{"compound": "fcc Cu bicrystal with an asymmetric 52.2° Σ75 boundary (3 -4 0)∥(2 -11 10) and interstitial O at the boundary", "system": "site ranked 31 of 96 from the most stable by a learned potential, 1.04 solute atoms per nm²", "method": "PBEsol", "remark": "not checked against measurements", "segregation energy E_seg, referenced to the lowest-energy site in bulk Cu (negative means segregation is favorable) [eV]": -0.87}